First-principles data

* TiVNi6 in P-6m2, No. 187: DFT-r2SCAN Re(ε) at 633 nm -0.99, ε″(633 nm) 44
* Ba2Pt4AuSn3 in P-4m2: DFT-r2SCAN Re(ε) at 633 nm -4.8, ε″(633 nm) 15
* Hf3NiGa2Al3 in P-62m: DFT-r2SCAN Re(ε) at 633 nm 9.5, ε″(633 nm) 24
* Ti2GaSi3 in Amm2, No. 38: DFT-r2SCAN Re(ε) at 633 nm 10, ε″(633 nm) 22
* Sc2RhZn in Pmma, No. 51: DFT-r2SCAN Re(ε) at 633 nm -3.8, ε″(633 nm) 12
* La2PI2 in P-3m1: r2SCAN+rVV10 Re(ε) at 633 nm 3.2, ε″(633 nm) 3.2
* ErAl2Ge2 in P-3m1, No. 164: DFT-r2SCAN Re(ε) at 633 nm 6.8, ε″(633 nm) 15
* Ca3Zn2In4 in C2/m: DFT-r2SCAN Re(ε) at 633 nm -9.2, ε″(633 nm) 26
* Zr2GeSiSe2 in P-4m2, No. 115: DFT-r2SCAN Re(ε) at 633 nm 11, ε″(633 nm) 12
* Hf3GeB in Cmcm: DFT-r2SCAN Re(ε) at 633 nm 3.5, ε″(633 nm) 19
* NiPd2Bi4 in C2/m, No. 12: DFT-r2SCAN Re(ε) at 633 nm -15, ε″(633 nm) 22
* Ca2CuGe3 in Fmmm: DFT-r2SCAN Re(ε) at 633 nm 16, ε″(633 nm) 17
* Ti2TaCo in P4/mmm, No. 123: DFT-r2SCAN Re(ε) at 633 nm -0.39, ε″(633 nm) 24
* LaNi4Ga in Cmmm, No. 65: DFT-r2SCAN Re(ε) at 633 nm -7.2, ε″(633 nm) 20
* SrHg3 in P6_3/mmc, No. 194: DFT-r2SCAN Re(ε) at 633 nm -6.1, ε″(633 nm) 9.8
* CaAuGaAl2 in I4mm, No. 107: DFT-r2SCAN Re(ε) at 633 nm 12, ε″(633 nm) 26
* HfNiSi3 in Cmmm, No. 65: DFT-r2SCAN Re(ε) at 633 nm 4.2, ε″(633 nm) 21
* gamma-brass Co2Zn11: DFT-r2SCAN Re(ε) at 633 nm 6.7, ε″(633 nm) 36
* SbSe in Imm2, No. 44: r2SCAN+rVV10 Re(ε) at 633 nm 12, ε″(633 nm) 13
* Sr3In8Al3 in Immm: DFT-r2SCAN Re(ε) at 633 nm -10, ε″(633 nm) 29
* Ru2GaP in P4/mmm, No. 123: DFT-r2SCAN Re(ε) at 633 nm 13, ε″(633 nm) 14
* PbS in Pm-3m: DFT-r2SCAN Re(ε) at 633 nm 19, ε″(633 nm) 6.1
* Mo3B in Cmcm, No. 63: DFT-r2SCAN Re(ε) at 633 nm 4.2, ε″(633 nm) 34
* Mg5RuZn6 in Cmmm, No. 65: DFT-r2SCAN Re(ε) at 633 nm -10, ε″(633 nm) 31